Simulation summary

Al2O3 on GaN(0001), Ga atom (bonded to 1 O at 1.89 Å and 3 N at 1.94 to 1.96 Å; 2.6 Å from the defect's centre; 0.9 Å into the GaN from the interface at the Ga face (0001) of GaN) at interstitial H (charge -1; 2.7 Å into the GaN from the interface at the Ga face (0001) of GaN) in a stack / PBEsol ΔSCF on HSE06 geometries (remark: atoms' shifts narrowly missed their lab check; one small model of the interface; the glass has partly ordered) / Ga 2p XPS peak shift towards higher binding energy from the mean peak position inside defect-free GaN: -0.15 eV / initial-state Ga 2p CLS vs. the mean line of the defect-free GaN interior: -0.38 eV / total Ga 2p BE shift minus its initial-state part (ref. mean line inside defect-free GaN): 0.23 eV